Within r2SCAN meta-GGA, NaVTeO6 (P3) is found to have a density of 4.34 g/cm³, an energy above competing phases of 37 meV/atom and a cohesive energy of 4.56 eV/atom.
Within an optimally tuned hybrid (PBE-based), LiTlS2 (I-42d) is found to have a tuned share of exact exchange at short range of 26.9 % and a spread of the Wannier function that it's tuned on of 2.01 Å².
Within DFT (PBE), Li2MgBr4 (Cmmm) is found to have a density of 3.48 g/cm³, an energy above competing phases of 17 meV/atom and a cohesive energy of 2.99 eV/atom.
CaMgAlF7 (Imma) was studied in r2SCAN meta-GGA, where its theoretical band gap equals 7.54 eV.
NaBeSb (P6_3/mmc) was studied in DFT (PBE), where its net magnetic moment equals 0.00 μB/atom.
CuCr2Se2SCl (P41) was studied in r2SCAN meta-GGA, where its electron mass in the lightest direction equals 0.71 mₑ, its electron mass in the heaviest direction equals 0.97 mₑ, its density-of-states mass of the electrons equals 0.48 mₑ, its electrons' distance to the next band at their edge equals 0.11 eV, its electrons' least distance to the next band, among the states near their edge equals 0.02 eV and its distance from the electrons' edge to the other spin's equals 0.42 eV.
Ba2La2Cu2ZnSiO10 (Fmm2) was studied in r2SCAN meta-GGA, where its density equals 6.32 g/cm³, its energy above competing phases equals 114 meV/atom and its cohesive energy equals 5.56 eV/atom.
Within r2SCAN meta-GGA, NbMoB2 (Amm2) is found to have a density of 8.07 g/cm³, an energy above competing phases of -6 meV/atom, a cohesive energy of 6.80 eV/atom and a states at Fermi level of 0.39 per eV per atom.